With r²SCAN+rVV10, we obtain for 2H-MoSeS (evaluated at temperature T = 300 K) a frequency at 50% cumulative lattice thermal conductivity of 83 cm^-1 and a frequency at 90% cumulative lattice thermal conductivity of 143 cm^-1. With PBEsol + SOC, we obtain for U2Ti (space group P6/mmm) a superconducting gap Δ of 0.21 meV, a relative spread of the superconducting gap of 110 %, a London magnetic penetration depth of 74 nm, a ξ of 140 nm, a Sommerfeld constant γ including the electron-phonon factor (1 + λ) of 18 mJ/(K² mol of formula units) and a density of states at the Fermi level for both spins of 1.58 per eV per atom. With r²SCAN, we obtain for BeGeN2 (space group I-42d) a formation energy relative to the convex hull of 0.0 meV atom⁻¹, an E_coh of 5.07 eV/atom and a calculated density of 4.95 g/cm3. Calculations on LaInO3 (space group P63/mmc) with r²SCAN yield a nearest-neighbour In–O distance of 2.07 angstrom and a nearest-neighbour La–O distance of 2.43 angstrom.